Simulation summary

When Cd2WMoO8 (P2) (-2.4% uniaxial strain along [001]) is calculated with PBEsol, the longest distance from Mo to its first shell of neighbours is 1.895 Å and the mean transverse strain is 0.920 %. When TiMoSi4 (Amm2, no. 38) ((100) biaxial strain, ε = -2.4%) is calculated with PBEsol, the longest distance from Mo to its first shell of neighbours is 2.771 Å and the strain normal to the (100) plane is 4.105 %. When Mo3ReS8 (Pmm2, no. 25) (under uniaxial strain of +1% in the [010] direction) is calculated with PBE+D3(BJ), the longest distance from Mo to its first shell of neighbours is 2.439 Å. We ran r2SCAN on W2Mo2Ru3Rh (Pm, no. 6) (under uniaxial strain of -2.4% in the [100] direction) and found that its longest distance from Mo to its first shell of neighbours is 2.789 Å and its mean transverse strain is 0.842 %.